At the HSE06 level, Hf-site Mg complexed with O-site C in monoclinic HfO2 (charge +1, spin 1/2, on the O site with 3 Hf at a mean 2.08 Å, about C1 symmetry, nucleus: O with 3 Hf at 2.08 to 2.23 Å and 1 Mg at 2.10 Å, 3.12 Å from the atom with the most spin) shows an isotropic ¹⁷O hyperfine coupling a of -13.7 MHz, an axial ¹⁷O hyperfine coupling b (A∥ = a + 2b) of -3.29 MHz, a quadrupole coupling eQVzz/h of ¹⁷O of 1.47 MHz, a field-gradient asymmetry η of 0.06, a net spin on the atom (in its Voronoi cell) of 0.024 electrons and a net s spin on the atom (in its PAW sphere) of 0.002 electrons. According to DD-PBE0 on HSE06 geometries, Ni in an interstitial position in sapphire (Al2O3) (charge -1, spin 1/2, about C1 symmetry, nucleus: O with 3 Al at 1.81 to 1.94 Å and 1 Ni at 1.98 Å, 1.98 Å from the atom with the most spin) (remark: this charge is never the stable one) has an isotropic ¹⁷O hyperfine coupling a of -111 MHz, an axial ¹⁷O hyperfine coupling b (A∥ = a + 2b) of -10.7 MHz, a quadrupole coupling eQVzz/h of ¹⁷O of 2.05 MHz and a net spin on the atom (in its Voronoi cell) of 0.069 electrons.